Calculated properties

Sc3Ru2Co (space group C2/m), Mo substituting for Ru, 1 in 8; HSE06 hybrid DFT; average DOS within approximately ±0.4 eV of the Fermi level 0.442 states/eV per atom
Ca2ScPd3, (101) film, about 10 Å thick (on the ordered crystal's own axes), with La for the outermost Ca; MVS; theoretical E_gap 0.0 eV
iron aluminum silicide FeAlSi (space group No. 107), Ni dopant on an Al site, substituted fraction x = 1/9; DFT (PBEsol); lattice parameter a 2.992 angstrom; c lattice constant 7.852 angstrom; average distance from the dopant site to its 10 nearest neighbors 2.514 angstrom; volume change per atom -2.240 %
Y4Ga2O (space group I4/mmm), (100) surface, 9.0 Å film; BEEF-vdW; average DOS within approximately ±0.2 eV of the Fermi level 0.715 states/eV per atom
alpha-quartz SiO2 (space group P3221), Na substituting for Si, 16.7% Na; PBEsol+SOC; maximum absolute site-resolved orbital moment m_orb 0.002 μ_B
Fe6Nb7 mu phase, (10-11)-oriented surface, thickness t = 12.6 Å; r2SCAN+rVV10 (remark: doubtful: it includes the strain energy of another functional's geometry); γ_surf 3.0 J/m²
intermetallic FePd4Co4 (space group No. 12); r2SCAN meta-GGA; theoretical E_gap 0.0 eV
cesium uranium titanium telluride CsUTiTe5 (space group No. 51), neutral interstitial H atom, 32 atoms per supercell; DFT (PBEsol); average DOS within approximately ±0.4 eV of the Fermi level 0.918 states/eV per atom; spin polarization near EF 65.32 %; net spin magnetic moment per cell 8.084 μ_B; maximum local spin moment 1.846 μ_B
magnesium mercury zinc selenide MgHgZn2Se4 (space group No. 8); r2SCAN meta-GGA; ΔEf -0.8 eV per atom
Ca2MgWO6 (space group P21/c); HISS+SOC; theoretical E_gap 5.6 eV
MgSc2Hf (space group R-3m); r2SCAN meta-GGA; ΔEf 0.0 eV per atom
Cd6SeTe5 (space group No. 156); HSE06 hybrid DFT; theoretical maximum bandgap in the neighbourhood of the Fermi energy 1.273 eV; theoretical ε(lowest unoccupied) − ε(highest occupied) 1.273 eV
CdPb2S2Se (space group No. 139); DFT (PBEsol); ΔEf -0.5 eV per atom
rubidium nickel bromide Rb2NiBr5 (space group No. 107), Ba dopant on a Rb site, substituted fraction x = 1/8; r2SCAN meta-GGA; net spin magnetic moment per cell 5 μ_B; maximum local spin moment 1.291 μ_B
rock-salt ScSe (space group Fm-3m), Lu substituting for Sc, 1 in 16; rev-vdW-DF2 (remark: doubtful: it includes the strain energy of another functional's geometry); substitution energy 0.2 eV
cesium gold bromide Cs4AuBr3 (space group No. 65), Se dopant on a Br site (site 1 of 2), substituted fraction x = 1/12; mBEEF; theoretical maximum bandgap in the neighbourhood of the Fermi energy 2.828 eV; theoretical ε(lowest unoccupied) − ε(highest occupied) 0.744 eV